{"compound": "interfacial In dangling bond backed by two P and one O, with F added, in HfO2 on In-terminated InP(001)", "system": "in the InP layer, 1.0 Å from its lower cation-terminated (001) boundary with HfO2 (interface 2)", "method": "HSE06", "remark": "one site in one model; the site was built around H, so may be tight; a lower structure may be missing; the passivant also bonds to other atoms; its depth differs with its charge; not checked against measurements", "binding energy Eb referenced to an isolated F atom, positive for a bound state, with the defect charge unchanged at +1 [eV]": 2.49}
{"compound": "interfacial N dangling bond backed by three Ga, with F added, in SiO2 on the polar faces of Al0.25Ga0.75N", "system": "1.1 Å into the Al0.25Ga0.75N from its (000-1) nitrogen-face interface with SiO2 (interface 2)", "method": "HSE06", "remark": "one site in one model; the site was built around H, so may be tight; a lower structure may be missing; a nearby site is lower; a lower state of another sort isn't counted; not checked against measurements", "binding energy Eb referenced to an isolated F atom, positive for a bound state, with the defect charge unchanged at 0 [eV]": 1.47}
{"compound": "substitutional C on an O site with added F near the amorphous HfO2/amorphous InGaZnO4 interface", "system": "a-InGaZnO4 side of interface 1, d = 0.9 Å", "method": "HISS", "remark": "one site in one model; includes a wider rearrangement of the stack; not checked against measurements", "binding energy Eb referenced to an isolated F atom, positive for a bound state, with the defect charge unchanged at +2 [eV]": 2.94, "binding energy Eb referenced to an isolated F atom, positive for a bound state, with the defect charge unchanged at +1 [eV]": 4.56, "binding energy Eb referenced to an isolated F atom, positive for a bound state, with the defect charge unchanged at 0 [eV]": 2.56}
{"compound": "an O vacancy with added F near the interface of amorphous SiO2 on monolayer MoS2", "system": "1.8 Å into the amorphous SiO2 from interface 1", "method": "HISS", "remark": "one site in one model; includes a wider rearrangement of the stack; not checked against measurements", "binding energy Eb referenced to an isolated F atom, positive for a bound state, with the defect charge unchanged at +1 [eV]": 7.02, "binding energy Eb referenced to an isolated F atom, positive for a bound state, with the defect charge unchanged at 0 [eV]": 4.73, "F binding energy vs. the free atom, positive when bound, EF at the 1L-MoS2 VBM [eV]": 5.84, "atomic F binding energy (positive if bound), EF at mid-gap of single-layer MoS2 [eV]": 5.51, "binding energy (positive if bound) relative to a free F atom, Fermi level at the CBM of monolayer MoS2 [eV]": 4.73}
{"compound": "V_N–F complex near the Al2SiO5/GaN(0001) interface", "system": "1.5 Å into the GaN from its (0001) gallium-face interface with Al2SiO5 (interface 1)", "method": "HISS", "remark": "one site in one model; the defect moves or rebonds away from this site; includes a wider rearrangement of the stack; not checked against measurements", "binding energy Eb referenced to an isolated F atom, positive for a bound state, with the defect charge unchanged at +2 [eV]": 4.33, "F binding energy Eb (free-atom reference, EF at the GaN VBM, positive = bound) [eV]": 1.20, "binding energy with respect to free atomic fluorine for a mid-gap Fermi level in GaN (positive means favourable) [eV]": 3.23}
{"compound": "an S vacancy with added F near the interface of amorphous HfO2 on monolayer MoS2", "system": "1.5 Å into the monolayer MoS2 from interface 1", "method": "HSE06+D3(BJ)", "remark": "one site in one model; a nearby site is lower; a lower state of another sort isn't counted; a broken-symmetry spin state; not checked against measurements", "binding energy Eb referenced to an isolated F atom, positive for a bound state, with the defect charge unchanged at -1 [eV]": 3.74}
{"compound": "N_O+F near the a-SiO2/a-InGaZnO4 interface (model 2)", "system": "a-InGaZnO4 side of interface 1, d = 3.5 Å", "method": "HSE06", "remark": "one site in one model; the defect moves or rebonds away from this site; an unsure charge correction; includes a wider rearrangement of the stack; not checked against measurements", "binding energy Eb referenced to an isolated F atom, positive for a bound state, with the defect charge unchanged at +6 [eV]": 4.44, "binding energy of F relative to a free F atom (positive if bound), Fermi level at the VBM of amorphous InGaZnO4 [eV]": 2.60}
{"compound": "an O vacancy with added F near the interface of HfO2 on Si(001)", "system": "2.7 Å into the amorphous HfO2 from interface 1, the upper (001) face of Si against HfO2", "method": "HISS", "remark": "one site in one model; a nearby site is lower; a lower state of another sort isn't counted; a lower structure may be missing; not checked against measurements", "dissociation energy to release a free F atom with the Fermi level at the VBM of Si (positive if bound) [eV]": 5.12, "binding energy relative to an isolated F atom with the Fermi level at Si midgap (positive = bound) [eV]": 5.82, "F binding energy with respect to the isolated atom, Fermi energy at the conduction-band edge of Si (positive if binding is favourable) [eV]": 6.53}
{"compound": "an N dangling bond (backed by three Ga) with added F near the interface of Si3N4 on the polar faces of GaN", "system": "1.0 Å into the GaN from interface 2, the N face, (000-1), of GaN against Si3N4", "method": "r2SCAN", "remark": "one site in one model; the site was built around H, so may be tight; a lower structure may be missing; a nearby site is lower; a lower state of another sort isn't counted; not checked against measurements", "binding energy Eb referenced to an isolated F atom, positive for a bound state, with the defect charge unchanged at 0 [eV]": 2.12, "F binding energy Eb (free-atom reference, EF at the GaN VBM, positive = bound) [eV]": 2.12}
{"compound": "Si(110)/SiO2 interface", "system": "Si dangling bond (backed by three Si, a centre of the Pb family) with added F near the interface, Si side of interface 2, d = 0.9 Å", "method": "HISS", "remark": "one site in one model; the site was built around H, so may be tight; a lower structure may be missing; not checked against measurements", "binding energy Eb referenced to an isolated F atom, positive for a bound state, with the defect charge unchanged at 0 [eV]": 5.41, "dissociation energy to release a free F atom with the Fermi level at the VBM of Si (positive if bound) [eV]": 5.17, "binding energy relative to an isolated F atom with the Fermi level at Si midgap (positive = bound) [eV]": 5.41, "F binding energy with respect to the isolated atom, Fermi energy at the conduction-band edge of Si (positive if binding is favourable) [eV]": 5.41}
{"compound": "O vacancy with added F near the amorphous Al2O3/amorphous SiO2 interface", "system": "a-Al2O3 side of interface 1, d = 2.1 Å", "method": "r2SCAN", "remark": "one site in one model; not checked against measurements", "binding energy Eb referenced to an isolated F atom, positive for a bound state, with the defect charge unchanged at +1 [eV]": 7.41, "binding energy Eb referenced to an isolated F atom, positive for a bound state, with the defect charge unchanged at 0 [eV]": 5.79}
{"compound": "missing O atom with added F near the Al2O3-on-As-terminated-In0.5Ga0.5As(001) interface", "system": "5.2 Å into the amorphous Al2O3 from interface 1, the upper (001) face of In0.5Ga0.5As terminated in arsenic, against Al2O3", "method": "HISS", "remark": "one site in one model; a lower structure may be missing; not checked against measurements", "F binding energy Eb (free-atom reference, EF at the In0.5Ga0.5As VBM, positive = bound) [eV]": 5.83, "binding energy with respect to free atomic fluorine for a mid-gap Fermi level in In0.5Ga0.5As (positive means favourable) [eV]": 6.25, "energy cost of removing the bound F as a free atom with EF at the conduction band edge of In0.5Ga0.5As [eV]": 6.67}
{"compound": "an O vacancy with added F near the interface of amorphous Al2O3 on bixbyite In2O3(001)", "system": "0.0 Å into the amorphous Al2O3 from interface 2", "method": "HSE06", "remark": "one site in one model; includes a wider rearrangement of the stack; a lower structure may be missing; not checked against measurements", "E_bind referenced to a free F atom (Fermi energy at the VBM of bixbyite-phase In2O3, positive if favorable) [eV]": 3.22, "F binding energy relative to the gas-phase atom (positive when bound, EF midway between the VBM and CBM of bixbyite In2O3) [eV]": 4.52, "binding energy with respect to free atomic fluorine for a Fermi level at the conduction-band edge of bixbyite-type In2O3 (positive means favourable) [eV]": 5.82}
{"compound": "O vacancy with added F near the interface of amorphous Al2O3 on β-Ga2O3(-201)", "system": "a-Al2O3 side of interface 1, d = 5.0 Å", "method": "HISS", "remark": "one site in one model; a lower structure may be missing; not checked against measurements", "binding energy (positive if bound) relative to a free F atom (Fermi level at the VBM of β-Ga2O3) [eV]": 1.52, "binding energy (positive if bound) relative to a free F atom (Fermi level at mid-gap of β-Ga2O3) [eV]": 4.19}
{"compound": "nitrogen-vacancy–fluorine complex near the interface of SiO2-capped polar GaN", "system": "5.9 Å into the GaN from its (000-1) nitrogen-face interface with SiO2 (interface 2)", "method": "HSE06", "remark": "one site in one model; not checked against measurements", "binding energy Eb referenced to an isolated F atom, positive for a bound state, with the defect charge unchanged at +2 [eV]": 6.21, "binding energy Eb referenced to an isolated F atom, positive for a bound state, with the defect charge unchanged at +1 [eV]": 3.67, "binding energy Eb referenced to an isolated F atom, positive for a bound state, with the defect charge unchanged at 0 [eV]": 4.25, "binding energy with respect to free atomic fluorine for a mid-gap Fermi level in GaN (positive means favourable) [eV]": 5.00, "energy cost of removing the bound F as a free atom with EF at the conduction band edge of GaN [eV]": 4.15}
{"compound": "a regular Si-Si bond with added F near the interface of SiO2 on relaxed Si0.5Ge0.5(001)", "system": "0.7 Å into the Si0.5Ge0.5 from interface 2", "method": "HISS", "remark": "one site in one model; the passivant doesn't stay bonded at the defect; not checked against measurements", "energy cost of removing the bound F as a free atom with EF at the conduction band edge of Si0.5Ge0.5 [eV]": 4.15}